[rigid-ion Morse (force field)] ordered Ge0.5Si0.5O2 in Cmmm, [100] axis strained uniaxially by -1%: volume = 8.8 Å³ per atom